DFT results

C34H20F4O2 (space group #2), under 6 GPa pressure / HISS / calculated minimum direct band gap: 1.619 eV